DFT results

compound, case, method, remark, binding energy (positive if bound) relative to interstitial H 5.7 Å into the amorphous Si3N4 (Fermi level at the CBM of Al0.25Ga0.75N) [eV]
"Si DB (N_3 back-bonds) with added H, Si3N4 on polar Al0.25Ga0.75N, near-interface", "5.1 Å into the amorphous Si3N4 from interface 2, the N face, (000-1), of Al0.25Ga0.75N against Si3N4", HSE06, one site in one model; a lower structure may be missing; the defect moves or rebonds away from this site; not checked against measurements, 0.46